Relaxed structures from a DFT study of the reaction Si3H8* → SiH3SiH2* + SiH3* on Si-terminated CoSi2(111) precovered with 3.6 CO per nm²

They can include metastable forms and reference structures, such as a clean host or a free molecule. Learned potentials proposed many of the starting structures, and made any amorphous part.

A slab (C4Co36O4Si72), relaxed in rev-vdW-DF2 with the first 54 atoms held:
116
Lattice="11.3475 0 0 -5.6737 9.8272 0 0 0 30" pbc="T T F"
Si 0 2.184 6
Si 3.783 2.184 6
Si 7.565 2.184 6
Si -1.891 5.46 6
Si 1.891 5.46 6
Si 5.674 5.46 6
Si -3.782 8.735 6
Si 0 8.735 6
Si 3.783 8.735 6
Co 1.891 1.092 6.772
Co 5.674 1.092 6.772
Co 9.456 1.092 6.772
Co 0 4.368 6.772
Co 3.783 4.368 6.772
Co 7.565 4.368 6.772
Co -1.891 7.643 6.772
Co 1.891 7.643 6.772
Co 5.674 7.643 6.772
Si 0 0 7.544
Si 3.783 0 7.544
Si 7.565 0 7.544
Si -1.891 3.276 7.544
Si 1.891 3.276 7.544
Si 5.674 3.276 7.544
Si -3.783 6.552 7.544
Si 0 6.552 7.544
Si 3.783 6.552 7.544
Si 1.891 1.092 9.088
Si 5.674 1.092 9.088
Si 9.456 1.092 9.088
Si 0 4.368 9.088
Si 3.783 4.368 9.088
Si 7.565 4.368 9.088
Si -1.891 7.643 9.088
Si 1.891 7.643 9.088
Si 5.674 7.643 9.088
Co 0 0 9.861
Co 3.783 0 9.861
Co 7.565 0 9.861
Co -1.891 3.276 9.861
Co 1.891 3.276 9.861
Co 5.674 3.276 9.861
Co -3.783 6.552 9.861
Co 0 6.552 9.861
Co 3.783 6.552 9.861
Si 0 2.184 10.633
Si 3.783 2.184 10.633
Si 7.565 2.184 10.633
Si -1.891 5.46 10.633
Si 1.891 5.46 10.633
Si 5.674 5.46 10.633
Si -3.782 8.735 10.633
Si 0 8.735 10.633
Si 3.783 8.735 10.633
Si 7.577 0.015 12.174
Si 1.867 3.291 12.182
Si 5.681 3.292 12.178
Si 9.445 3.279 12.151
Si -0.021 6.55 12.167
Si 3.791 6.572 12.174
Si 7.55 6.56 12.151
Si -1.899 9.815 12.182
Si 5.642 9.821 12.164
Co -0.033 2.178 12.949
Co 3.776 2.19 12.908
Co -1.921 5.455 12.944
Co 1.883 5.491 12.949
Co -3.814 8.729 12.949
Co 0.014 8.729 12.949
Co 7.578 2.202 13
Co 5.686 5.479 12.998
Co 3.774 8.741 13.062
Si 1.878 1.099 13.672
Si 5.661 1.097 13.681
Si -0.014 4.376 13.682
Si 3.769 4.373 13.681
Si 7.558 4.377 13.727
Si -1.903 7.65 13.681
Si 1.875 7.648 13.748
Si 9.447 1.105 13.753
Si 5.67 7.648 13.752
Si -0.025 2.196 15.223
Si 3.736 2.182 15.179
Si -1.939 5.458 15.207
Si 1.843 5.481 15.232
Si -3.806 8.748 15.222
Si -0.026 8.719 15.231
Si 7.558 2.237 15.284
Si 5.692 5.465 15.283
Si 3.765 8.749 15.346
Co 1.866 1.104 15.994
Co 5.647 1.102 15.99
Co -0.027 4.382 16.002
Co 3.756 4.375 15.989
Co -1.915 7.654 16.002
Co 9.426 1.105 16.39
Co 7.533 4.378 16.377
Co 1.865 7.654 16.369
Co 5.646 7.651 16.39
Si 3.758 0.022 16.639
Si 7.437 0.06 16.632
Si 1.875 3.282 16.639
Si 3.749 6.444 16.639
Si 0.081 0.072 16.666
Si 5.537 3.22 16.651
Si -1.821 3.349 16.667
Si -0.117 6.509 16.661
Si -3.706 6.617 16.663
C 9.39 1.065 18.136
C 7.445 4.339 18.121
C 5.605 7.638 18.136
C 1.856 7.662 18.115
O 9.366 1.037 19.297
O 7.4 4.325 19.282
O 5.577 7.629 19.297
O 1.862 7.674 19.277
